Simulation summary

MACE-MPA-0 (machine-learned potential) gives PbSb2O6-type strontium metaantimonate a formation energy per atom of -2.11 eV atom⁻¹.
GGA-PBE gives VRe4 in Fmmm, No. 69 a theoretical band gap of 0.00 eV.
PW91 predicts that K4CuCrS4 in I222, No. 23 ((001) in-plane biaxial strain of +1%) has a magnetic moment of 0.30 μB/atom.
LDA predicts that Ge3S2Se4 in P3m1 (remark: doubtful) has a D(E) averaged from about 0.2 eV below to about 0.2 eV above EF of 0.196 states/eV per atom.
GGA-PBE predicts that La2GeSiO7 in Cm has a volumetric mass density of 4.755 g cm⁻³, an average nearest-neighbour interatomic distance of 1.824 Å, a lattice constant a of 7.373 Å, a b lattice parameter of 9.632 Å, a c of 4.922 Å and a ∠(a, c) of the conventional cell of 101.4 °.
GW (G₀W₀@PBE) gives ordered In0.5Al0.5As0.5P0.5 in Pmm2, No. 25 (uniaxially strained by +1% along [100]) a theoretical band gap of 1.53 eV.
PET-OMAD-S (machine-learned potential) gives HfTi2TaSi8 in Pm, No. 6 a V/N of 14.6 Å^3/atom.
SevenNet-0 (machine-learned potential) gives Pd2LiBi in P4/mmm, No. 123 (P4/mmm-ordered, unlike-pair fraction 67%) a V/N of 17.8 Å^3/atom.